Calculated properties

r2SCAN+rVV10 run on BiGaAl2Se6 (C2/c) finished: electron effective mass at 2° from the c axis = 0.41 m_0, electron m* (∥ b) = 0.46 m_0, electron effective mass at 2° from the normal to the bc plane = 3.5 m_0
HSE06 hybrid DFT run on LaIrO5 (P-1) finished: electron effective mass along the lightest direction = 0.60 m_0, maximum electron effective mass m*_e,max over all directions = 2.7 m_0, electron density-of-states effective mass = 1.1 m_0, electron effective density of states (Nc) at room temperature = 3e+19 cm^-3, effective mass (holes) = 3.7 m_0, smallest principal hole effective mass = 1.8 m_0
HSE06 hybrid DFT run on Sc2N (R-3m) finished: calculated E_gap = 0.00 eV
r2SCAN meta-GGA run on Ba2SrZn (P4/mmm) finished: heat of formation = -0.10 eV/atom
r2SCAN+rVV10 run on Na₂NbI₆ (R3̄) finished: magnitude of C_Q(Nb) = 92.9 MHz, highest Nb NQR frequency = 15.5 MHz, electric field gradient V_zz at I = 27.4 ×10²¹ V/m², asymmetry parameter of the electric field gradient at I = 0.44, magnitude of C_Q(I) = 455 MHz, highest I NQR frequency = 132 MHz
r2SCAN meta-GGA run on Tl₂PaWO₆ (Fm3̄m) finished: m(Pa) = 0.23 Bohr magnetons, m(W) = 0.34 Bohr magnetons
r2SCAN meta-GGA run on MgPt₉Sn₂ (P4/mmm) finished: real relative permittivity (n² − k²) at 633 nm = 7.7, imaginary relative permittivity (2nk) at 633 nm = 41
r2SCAN meta-GGA run on YNbSn (P4/nmm) finished: Bader partial charge averaged over Y sites = 1.52 e, Bader partial charge averaged over Nb sites = 0.30 e, Bader partial charge averaged over Sn sites = -1.82 e
r2SCAN meta-GGA run on Mn₃Ir (P2₁/m) finished: net magnetization = 0.00 μ_B/atom
r2SCAN meta-GGA run on Ba₃YPd₂O₉ (P3̄m1) finished: Bader partial charge averaged over Ba sites = 1.59 e, Bader partial charge averaged over Y sites = 2.18 e, Bader partial charge averaged over Pd sites = 1.57 e, Bader partial charge averaged over O sites = -1.12 e
r2SCAN meta-GGA run on NbWPd₆ (Pmm2) finished: real relative permittivity (n² − k²) at 633 nm = 8.5, imaginary relative permittivity (2nk) at 633 nm = 31
r2SCAN meta-GGA run on AcIrF₇ (P2₁) finished: electric field gradient V_zz at Ac = 28.5 ×10²¹ V/m², asymmetry parameter of the electric field gradient at Ac = 0.35